First-principles data

PBE+D3(BJ) gives a sheet of HfTiS2Se2 (P2/m) (1 layer) an average nearest-neighbour interatomic distance of 2.499 Å, a thickness between the outermost atoms of 3.186 Å, a unit-cell parameter a of 3.551 Å and a lattice constant b of 6.164 Å.
r2SCAN+rVV10 gives Pt2Pd2GeSi3 (Pm) a mean density of states in a window of roughly ±0.4 eV centred on E_F of 0.257 states/eV per atom.
PBE+D3 predicts that InGaSSe (P-6m2) has a calculated maximum bandgap in the neighbourhood of the Fermi energy of 0.670 eV and a calculated E_LUMO − E_HOMO of 0.670 eV.
r2SCAN+rVV10 predicts that Hf2TaS2Se4 (Cm) has a mean density of states in a window of roughly ±0.2 eV centred on E_F of 0.293 states/eV per atom.
DFT (PBEsol) predicts that the (001) surface of B20 CoSi (P213) (11.1 Å film) (remark: doubtful: it includes the strain energy of another functional's geometry) has a surface energy γ of 2.41 J/m2.
DFT (r2SCAN) predicts that Re substituting for Nb in sulvanite Cu3NbSe4 (P-43m) (1 in 4) has a unit-cell parameter a of 5.664 Å, an average distance from the dopant site to its 4 nearest neighbors of 2.400 Å and a ΔV/V (per-atom volumes) of -0.037 %.
DFT (r2SCAN) predicts that the (11-20) face of HfZrSe4 (R-3m) (thickness t = 7.4 Å) (remark: doubtful) has a mean density of states in a window of roughly ±0.2 eV centred on E_F of 0.193 states/eV per atom.
DFT (PBE) predicts that a two-dimensional (2D) nanosheet of InTe has a calculated bandgap of 1.40 eV.
GFN1-xTB (tight binding) predicts that Ni8SnGeSi6 (Amm2) (remark: doubtful: it relaxed to a cell whose proportions differ from the given one's by over 8%) has a V/N of 13.2 Å³ per atom.
PET-MAD-S 1.6+D3(BJ) (machine-learned potential) gives the (0001) face of 4H-Ge (P6_3/mmc) (6.6 Å film with H-terminated surfaces) an excess energy per unit surface area vs. the bulk and free H2 molecules of 0.439 J/m2.
PW91 gives HfTi2N3 (I4/mmm) a mean density of states in a window of roughly ±0.4 eV centred on E_F of 0.377 states/eV per atom.
PET-OMat-S (machine-learned potential) predicts that NbP (I4_1md) has a V/N of 16.2 Å³ per atom.